DFT results

| Compound | Symmetry | System | Functional | Remark | Result |
|---|---|---|---|---|---|
| sinoite (Si2N2O) | - | defect pair of an Al-for-Si substitution and a H interstitial, ground-state structure at each charge state q | HSEsol | not checked against measurements | lowest principal elastic dipole moment at charge 0 (positive sign: defect expands the lattice) 1.1 eV; second-largest principal component of the elastic dipole tensor for charge state 0 (positive if the defect expands the lattice) 4.0 eV; P_1 in the 0 charge state (elastic dipole principal values ordered P_1 ≥ P_2 ≥ P_3, positive for dilatation of the crystal) 5.8 eV |
| unsupported (010) nanosheet comprising 6 cationic layers of orthorhombic Pca21-ZrO2 | - | polarization along c, NH3 adsorbed on both sides, 2 per side per 27 Å² surface cell | one-shot HSE06 on r2SCAN+rVV10 orbitals and geometries | not checked against measurements; the lowest empty level may be a vacuum state; sensitive to the arrangement of H; the k-mesh can miss a band edge | electron affinity referenced to the mean vacuum level of the two surfaces 0.57 eV; theoretical band-gap energy (counting any surface states) 4.8 eV |
| 4H-SiC(000-1) terminated by one H per top-layer C atom, after adsorption of 3.1 HCl nm⁻² | - | 0.98 nm² slab cell | HSE06//r2SCAN+rVV10 | a rebuilt layer, which a real surface needn't reach; on the hexagonally stacked one of this polytype's two terraces; r2SCAN+rVV10 missed its lab check on level shifts | HOMO level of the slab's upper half relative to vacuum -5.38 eV; lowest unoccupied eigenvalue of the upper half of the slab, aligned to the vacuum level -1.89 eV |
| cubic BN | - | defect pair of a Si-for-B substitution and a N vacancy defect, charge +1, spin 1/2, about Cs symmetry, nucleus: B with 4 N at 1.56 to 1.57 Å, 2.49 Å from the atom with the most spin, mean of 2 alike | HSE06 | in a test radical the isotropic part was over 25% off the all-electron value | isotropic hyperfine parameter a for ¹¹B 8.32 MHz; axial part b of the boron-11 hyperfine tensor (where A∥ = a + 2b) 1.34 MHz |
| wurtzite AlN | P63mc | Ti on Al's site, charge -1, spin 1, about C3v symmetry, nucleus: Al with 4 N at 1.89 to 1.93 Å, 4.73 Å from the atom with the most spin | DD-PBE0 on HSE06 geometries | - | aluminum-27 nuclear quadrupole coupling eQV_zz/h 2.39 MHz; integrated spin magnetization in the atom's Voronoi volume 0.001 electrons |
| AcBbA BcCaB to AcBbA CaAbC sliding transition in a bilayer of α-In2Se3-type Al2Te3 with the fourfold sides facing | - | stacking notation starts at the bottom, capitals mark anions | rev-vdW-DF2 | not checked against measurements | in-plane lattice constant held at the single-layer value 4.094 Å; change in electrostatic potential difference across the slab (vacuum above minus vacuum below) 36.6 mV; 2D switchable OOP polarization (half the absolute change in dipole moment per area) 0.162 pC/m; 2D stiffness coefficient C11 of a single layer 76.6 N/m; 2D stiffness coefficient C12 of a single layer 26.4 N/m |
| Si(100)(2×1) with two Cl atoms per dimer (one on each Si) | - | etch step Cl2(g) → Cl (held as an anion, near the surface but with no covalent bond to it) + Cl (on the site's own Si and its neighbour Si), with the surface's Si-Si (the named bond) parted (the first reaction of Cl2 near the Si-Si dimer bond of (*Si)2(*SiCl)SiCl; biaxially strained by -2%), A_cell = 1.14 nm² | RPBE//r2SCAN+rVV10 | not checked against measurements | adsorption energy ΔE_ads of the unreacted species (more negative = more strongly bound) 0.12 eV; relative energy of the product (separated reactants = 0) 1.03 eV |
| bare (111) face of Cu2O | - | surface Cu atom (bonded to O, and to N of the adsorbate; 0.3 Å below the adsorbate-free surface's top heavy atom) beside intact adsorbed SiMe3(NMe2), surface concentration Γ = 0.81 nm⁻² | HSE06 ΔSCF on r2SCAN+rVV10 geometries | its lab check passed, but had no case like this; another termination may be more stable; the surface is metastable, as it has a lower form; less sure for a transition metal in a compound | Cu 2p3/2 core-level shift with respect to the substrate line 0.35 eV |
| H2O(ad) → OH(ad) + H(ad) on Mo(110) with toluene precoverage 1.1 nm⁻² | - | slab cell with a surface area of 1.75 nm² | rev-vdW-DF2 | - | oxygen-hydrogen distance in the activated complex (bond being broken) 1.19 Å; absolute value of the transition-state imaginary frequency, frozen slab 1153 cm-1; net Bader charge of the adsorbate at the transition state -0.39 e; zero-point energy correction to the forward activation energy -0.18 eV |
| SiHCl3* dissociation to SiHCl2* and Cl* on N(CH3)2-precovered (3.7 nm⁻²), Si-terminated C54-TiSi2(111) | - | slab cell with a surface area of 1.36 nm² | r2SCAN+rVV10//rev-vdW-DF2 | the same calculation in rev-vdW-DF2 missed its lab check on clean surfaces' barriers; the barrier may be too high, as the path starts above the reactants' lowest state; the surface itself rearranges; only an estimate, as no saddle converged | activation energy from the adsorbed reactant 1.15 eV; E_a,app (from the gas-phase reactant) 0.75 eV |
| In replacing As near the interface of HfO2 on In-terminated InAs(001) | - | 1.1 Å into the InAs from interface 2, the lower cation-terminated (001) face of InAs against HfO2, at a site bonded to 4 In | HISS | one site in one model; a metastable level in HSE06; includes a wider rearrangement of the stack; not converged with the cell's size; the same calculation in HSE06 missed its lab check | E_t − E_v (+3/+2), InAs 0.06 eV |
| anatase (TiO2) | - | Cu-for-Ti substitution, net spin moment: 5 μB for charge +2, 4 μB for charge +1 | DD-r2SCAN | the same atoms are lower as another defect; the host also self-traps holes; such values missed their lab check | E_abs for hole photoemission to the valence band from q = +2 (vertical) 1.97 eV |